Calculated properties

RbAgMn2Br8 [P-3] was studied in r2SCAN+U+rVV10, where its electrons per atom (filled shells, Br 4p) equals 5.5 and its band centre from the Fermi level (filled shells, Br 4p) equals -1.92 eV.

GaRu₃Sc₂ [R3̄m] was studied in DFT-r2SCAN, where its elastic constant (C11) equals 264 GPa, its elastic constant (C12) equals 144 GPa, its elastic constant (C13) equals 109 GPa, its elastic constant (C33) equals 250 GPa, its elastic constant (C44) equals 44.3 GPa and its elastic constant (C14) equals 18.2 GPa.

Within DFT-r2SCAN, Nb2Pd4Au3 [C2/m] is found to have an electrons per atom (filled shells, Nb 4d) of 4.1, a band centre from the Fermi level (filled shells, Nb 4d) of -2.99 eV, an electrons per atom (filled shells, Pd 4d) of 9.2, a band centre from the Fermi level (filled shells, Pd 4d) of -3.39 eV, an electrons per atom (filled shells, Au 5d) of 9.6 and a band centre from the Fermi level (filled shells, Au 5d) of -5.16 eV.

Fe₆ZrYB₄ [Pmmm] was studied in DFT-r2SCAN, where its volume equals 11.1 Å³ per atom.

CdZn3S4 [P-43m] was studied in r2SCAN shifted to the HSE06 gap, where its refractive index at long wavelengths equals 2.29, its electronic permittivity equals 5.24, its refractive index at 589 nm equals 2.39, its Abbe number equals 15, its onset of direct absorption at 1 per μm equals 2.96 eV and its computed onset above band gap equals 0.02 eV.

InNa₆Br₈ [Fm3̄m] was studied in r2SCAN+rVV10, where its energy of formation equals -1.58 eV per atom.

Within DFT-r2SCAN, Fe3Co4Ir [P4/mmm] is found to have a colour CIELAB (L*) of 79, a colour CIELAB (a*) of 2, a colour CIELAB (b*) of 3 and a colour CIELAB (C*) of 4.

Within DFT-r2SCAN, TlSr₃Li₂ [P3̄m1] is found to have a states at the Fermi level per eV per atom of its element (Sr 4d) of 0.78, a states at the Fermi level per eV per atom of its element (Tl 6s) of 0.020 and a states at the Fermi level per eV per atom of its element (Tl 6p) of 0.92.